Calculated properties

* Chevrel phase LiMo6Se8, r2SCAN structure: HSE06 + Boltzmann transport with a constant mean free path (remark: not checked against measurements) orbital contribution to the transverse MR ratio (3-axis avg., B·λ = 100 T·nm) 1.2 %, orbital contribution to the transverse MR ratio (3-axis avg., B·λ = 1000 T·nm) 37 %, longitudinal orbital magnetoresistance Δρ/ρ at Bℓ = 100 T nm, averaged over three axes 0.65 %, longitudinal orbital magnetoresistance Δρ/ρ at Bℓ = 1000 T nm, averaged over three axes 17 %
* Ba3Al2Ge2 (Immm), r2SCAN structure, axes a < b < c: r²SCAN + Boltzmann transport with a constant mean free path (remark: not checked against measurements) orbital contribution to the transverse MR ratio (3-axis avg., B·λ = 100 T·nm) 1.0 %, orbital contribution to the transverse MR ratio (3-axis avg., B·λ = 1000 T·nm) 43 %, longitudinal orbital magnetoresistance Δρ/ρ at Bℓ = 100 T nm, averaged over three axes 0.35 %, longitudinal orbital magnetoresistance Δρ/ρ at Bℓ = 1000 T nm, averaged over three axes 5.1 %
* CaZn2Si2 (I4/mmm), r2SCAN structure: LAK + Boltzmann transport with a constant mean free path (remark: not checked against measurements) orbital contribution to the transverse MR ratio (3-axis avg., B·λ = 100 T·nm) 3.1 %, orbital contribution to the transverse MR ratio (3-axis avg., B·λ = 1000 T·nm) 71 %, longitudinal orbital magnetoresistance Δρ/ρ at Bℓ = 100 T nm, averaged over three axes 1.7 %, longitudinal orbital magnetoresistance Δρ/ρ at Bℓ = 1000 T nm, averaged over three axes 24 %
* Ni2Ga (P63/mmc), r2SCAN structure: r²SCAN + Boltzmann transport with a constant mean free path (remark: not checked against measurements; the lattice has imaginary phonons at 295 K in one or more functionals) orbital contribution to the transverse MR ratio (3-axis avg., B·λ = 100 T·nm) 0.43 %, orbital contribution to the transverse MR ratio (3-axis avg., B·λ = 1000 T·nm) 17 %, longitudinal orbital magnetoresistance Δρ/ρ at Bℓ = 100 T nm, averaged over three axes 0.16 %, longitudinal orbital magnetoresistance Δρ/ρ at Bℓ = 1000 T nm, averaged over three axes 4.4 %